Computed values

Crystal; Symmetry; System; Theory; p-type Seebeck coefficient S (10¹⁹ cm⁻³, 600 K, CRTA) [μV K⁻¹]; Transport effective mass at a hole density of 10¹⁹ cm⁻³ and 600 K [m0]; Fermi surface complexity factor at a hole concentration of 10¹⁹ cm⁻³ and 600 K; p-type power factor maximised over carrier concentration at 600 K for a 10 fs scattering time [μW/(cm K²)]; Doping-optimized p-type power factor along the most favorable axis at 600 K for a 10 fs scattering time [μW/(cm K²)]; p-type PF_best/PF_worst at 600 K and the optimal doping for the best axis
MgCdSb4; F222; temperature: 600, bands: hse06, doping: 19; Boltzmann transport at a constant relaxation time (r2SCAN's bands fitted to HSE06's, with spin-orbit coupling); 432; 0.68; 3.1; 32.6; 38.2; 1.7
GeSbSe; Pnna; temperature: 600, bands: hse06, doping: 19; Boltzmann transport at a constant relaxation time (r2SCAN's bands fitted to HSE06's, with spin-orbit coupling); 467; 1.00; 2.6; 27.5; 28.3; 1.1
Rh₅TlS₈; C2/m, monoclinic; temperature: 600, bands: hse06, doping: 19; Boltzmann transport at a constant relaxation time (r2SCAN's bands fitted to HSE06's, with spin-orbit coupling); 479; 1.07; 2.7; 27.2; 34.2; 1.5